the barium erbium oxide Ba<sub>3</sub>Er<sub>4</sub>O<sub>9</sub> [R32, #155] was studied in HSE06 (remark: 4f levels left out), where its calculated least direct gap equals 4.76 eV.